DFT results

[PET-OMat-S (machine-learned potential)] HfO2 (Pca21), +1.2% shear strain between [100] and [010]: strain-induced change in total energy = 0.611 meV/atom, σ_shear = 1.463 GPa